Simulation summary

compound, case, functional, remark, result
a-InGaZnO4 (cooling rate 3 K/ps), "Zn atom (bonded to 4 O; to 5 O without the defect; 3.41 Å from the defect) at interstitial H (charge -1; as a hydroxyl; nearest metals Ga at 2.4 Å, Ga at 2.4 Å, Zn at 2.5 Å, In at 3.1 Å and In at 3.2 Å)", r2SCAN, "such values missed their lab check; a learned potential made the glass; metals trap two of the electrons, and in HSE06 such forms are almost never as stable as charge +1; includes a lasting rearrangement of the glass", quadrupole coupling C_Q of ⁶⁷Zn 23.5 MHz; field-gradient asymmetry η 0.66
amorphous indium-zinc oxide (1:3 In:Zn), "Zn atom (bonded to 4 O; 3.82 Å from the defect) at an O vacancy holding one H (charge +1; as H on metal; the missing O was bonded to 1 In and 3 Zn; nearest metals Zn at 1.7 Å, In at 2.1 Å, Zn at 2.2 Å, Zn at 2.5 Å and Zn at 3.1 Å)", LAK on r²SCAN geometries, such values missed their lab check; a learned potential made the glass, quadrupole coupling C_Q of ⁶⁷Zn -24.8 MHz
amorphous phase of In-Ga-Zn-O with 2:1:2 cation stoichiometry, "Zn atom (bonded to 4 O at 1.90 to 2.08 Å) (the higher in coupling of 2 such), defect-free, melt-quenched sample 4", LAK on r²SCAN geometries, such values missed their lab check; a learned potential made the glass, quadrupole coupling C_Q of ⁶⁷Zn 18.5 MHz
amorphous In-Ga-Zn oxide (In:Ga:Zn = 1:1:2), "Zn atom (neighbours O at 2.02, 2.10, 2.15 and 2.27 Å; H at 1.69 Å; nearest metal In at 3.01 Å; 1.69 Å from the defect) at an O vacancy holding two H (charge 0; as two H on metals; the missing O was bonded to 1 In and 3 Zn; nearest metals Zn at 1.8 Å, In at 2.1 Å, Zn at 2.1 Å, Zn at 2.6 Å and Zn at 3.5 Å)", LAK on r²SCAN geometries, such values missed their lab check; a learned potential made the glass, quadrupole coupling C_Q of ⁶⁷Zn -13.1 MHz; field-gradient asymmetry η 0.21
amorphous phase of In-Ga-Zn-O with 1:1:4 cation stoichiometry, "Zn atom (bonded to 4 O at 1.92 to 2.07 Å), defect-free, melt-quenched sample 2", HSE06 on r²SCAN geometries, such values missed their lab check; a learned potential made the glass, quadrupole coupling C_Q of ⁶⁷Zn 26.5 MHz
amorphous In-Ga-Zn oxide (In:Ga:Zn = 1:3:2), "Zn atom (bonded to 4 O at 1.94 to 2.02 Å), defect-free, quenched sample 4", HSE06 on r²SCAN geometries, "such values missed their lab check; a learned potential made the glass; the sign means little, as η is near 1", quadrupole coupling C_Q of ⁶⁷Zn -14.6 MHz
amorphous phase of In-Ga-Zn-O with 1:3:6 cation stoichiometry, "Zn atom (bonded to 4 O; 3.87 Å from the defect) at an O vacancy (charge 0; the missing O was bonded to 1 In, 2 Ga and 1 Zn; nearest metals Ga at 1.7 Å, Ga at 1.7 Å, Zn at 1.8 Å, In at 2.7 Å and Ga at 3.2 Å)", HSE06 on r²SCAN geometries, such values missed their lab check; a learned potential made the glass, quadrupole coupling C_Q of ⁶⁷Zn 23.3 MHz
amorphous Ga-Zn oxide (Ga:Zn = 1:1), "Zn atom (bonded to 4 O at 1.92 to 2.10 Å), defect-free, quenched sample 2", r²SCAN with semicore states, such values missed their lab check; a learned potential made the glass, quadrupole coupling C_Q of ⁶⁷Zn 20.1 MHz
amorphous Ga-Zn oxide (Ga:Zn = 1:2), "Zn atom (bonded to 4 O; 3.54 Å from the defect) at an O vacancy (charge 0; the missing O was bonded to 2 Ga and 1 Zn; nearest metals Ga at 1.6 Å, Ga at 1.6 Å, Zn at 2.9 Å, Zn at 3.4 Å and Zn at 3.4 Å)", LAK on r²SCAN geometries, such values missed their lab check; a learned potential made the glass; includes a lasting rearrangement of the glass, quadrupole coupling C_Q of ⁶⁷Zn 36.8 MHz
amorphous gallium-zinc oxide (1:5 Ga:Zn), "Zn atom (bonded to 4 O at 1.92 to 2.00 Å), defect-free, melt-quenched sample 2", HSE06 on r²SCAN geometries, such values missed their lab check; a learned potential made the glass, quadrupole coupling C_Q of ⁶⁷Zn 7.8 MHz
amorphous phase of In-Ga-Zn-O with 2:1:3 cation stoichiometry, "Zn atom (bonded to 4 O at 1.94 to 2.21 Å), defect-free, melt-quenched sample 1", HSE06 on r²SCAN geometries, such values missed their lab check; a learned potential made the glass, quadrupole coupling C_Q of ⁶⁷Zn 28.7 MHz
amorphous In-Ga-Zn oxide (In:Ga:Zn = 5:1:6), "Zn atom (bonded to 3 O and 1 H; to 4 O without the defect; 1.68 Å from the defect) at an O vacancy holding two H (charge +2; as one H on metal and a hydroxyl; the missing O was bonded to 1 In, 1 Ga and 1 Zn; nearest metals Zn at 1.7 Å, Ga at 2.0 Å, In at 2.8 Å, Zn at 3.3 Å and Zn at 3.3 Å)", r2SCAN, such values missed their lab check; a learned potential made the glass, quadrupole coupling C_Q of ⁶⁷Zn -18.7 MHz; field-gradient asymmetry η 0.24
amorphous phase of In-Ga-Zn-O with 2:2:1 cation stoichiometry, "Zn atom (neighbours O at 1.90, 2.02, 2.07 and 2.11 Å; nearest metal In at 3.07 Å; 3.83 Å from the defect) at interstitial H (charge +1; as a hydroxyl; nearest metals Ga at 2.2 Å, Ga at 2.5 Å, Ga at 2.7 Å, In at 2.8 Å and Ga at 3.3 Å)", LAK on r²SCAN geometries, such values missed their lab check; a learned potential made the glass, quadrupole coupling C_Q of ⁶⁷Zn 35.2 MHz; field-gradient asymmetry η 0.47
amorphous indium-zinc oxide (1:5 In:Zn), "Zn atom (bonded to 4 O; 2.41 Å from the defect) at an O vacancy holding two H (charge +2; as one H on metal and a hydroxyl; the missing O was bonded to 3 In; nearest metals In at 2.1 Å, In at 2.2 Å, In at 2.9 Å, Zn at 3.5 Å and In at 3.6 Å)", r2SCAN, such values missed their lab check; a learned potential made the glass, quadrupole coupling C_Q of ⁶⁷Zn -16.1 MHz; field-gradient asymmetry η 0.78
amorphous In-Ga-Zn oxide (In:Ga:Zn = 2:1:1), "Zn atom (bonded to 4 O; 2.84 Å from the defect) at interstitial H (charge -1; as a hydroxyl; nearest metals In at 2.5 Å, In at 2.7 Å, Zn at 2.8 Å, Zn at 2.8 Å and In at 2.9 Å)", r2SCAN, "such values missed their lab check; a learned potential made the glass; the structure isn't a minimum in HSE06; metals trap two of the electrons, and in HSE06 such forms are almost never as stable as charge +1; includes a lasting rearrangement of the glass", quadrupole coupling C_Q of ⁶⁷Zn 31.4 MHz; field-gradient asymmetry η 0.73
amorphous In-Ga-Zn oxide (In:Ga:Zn = 1:2:1), "Zn atom (with a share of the trapped electrons; neighbours O at 1.96, 2.02 and 2.09 Å; nearest metal Zn at 2.55 Å; 1.59 Å from the defect) at an O vacancy (charge 0; the missing O was bonded to 1 Ga and 3 Zn; nearest metals Zn at 1.5 Å, Zn at 1.6 Å, Zn at 1.6 Å, Ga at 2.7 Å and In at 3.5 Å)", r2SCAN, such values missed their lab check; a learned potential made the glass, quadrupole coupling C_Q of ⁶⁷Zn 19.1 MHz; field-gradient asymmetry η 0.27